[HSE06] CsAgCl2 (space group P4/nmm): total magnetic moment per atom = 0.00 μ_B/atom
[r²SCAN] Li4Ta2O7 (space group P4mm, no. 99): total magnetic moment per atom = 0.00 μ_B/atom
[r²SCAN] SrHg (space group Fd-3m, no. 227): total magnetic moment per atom = 0.00 μ_B/atom
[r²SCAN] Gd2O2(CO3) (space group Cmcm, no. 63): total magnetic moment per atom = 0.00 μ_B/atom